DFT results

An H atom (neighbours Zn at 1.71 Å (which has 3 O), Zn at 1.73 Å (4 O); nearest O at 2.89 and 2.97 Å) at an O vacancy holding one H (charge 0; as H on metal; the missing O was bonded to 2 In and 2 Zn; nearest metals Zn at 1.8 Å, Zn at 2.0 Å, Ga at 3.3 Å, In at 3.3 Å and In at 3.4 Å) in low-density amorphous structure of InGaZnO4 at 5.24 grams per cubic centimetre was studied in LAK on r²SCAN geometries (remark: a learned potential made the glass; it may ionize in a larger cell; this form is never the stable one in HSE06), where its s-orbital spin population in the atom's PAW sphere equals 0.004 electrons.